* bare Mo(110) vs. a-SiO$_2$ (4.1 OH/nm²), initial uptake of bis(tert-butylimido)bis(dimethylamido)molybdenum after the inhibitor acetic acid (100 Pa; a full layer wherever it stays), precursor pressure at the surface 10 Pa: transition-state theory on r2SCAN+rVV10 (no better than guessing on published processes) (remark: this method missed its lab check on sticking probabilities; first steps on ideal surfaces, not a film's selectivity; one patch of a glass that a learned potential made; the slab has a lower form; this approach missed its lab check on selectivity; uptake on SiO2 is rough) log10 of the uptake rate ratio of Mo(110) to SiO$_2$ at 150 °C -8.5